DFT results

At the HSE06+SOC level, electrons in AgInTeS [Cc] shows an absolute Seebeck coefficient S(T = 900 K) at doping level N = 1e+18 cm⁻³ of -380 μV K⁻¹, an absolute Seebeck coefficient S(T = 900 K) at doping level N = 1e+19 cm⁻³ of -195 μV K⁻¹ and an absolute Seebeck coefficient S(T = 900 K) at doping level N = 1e+20 cm⁻³ of -69 μV K⁻¹.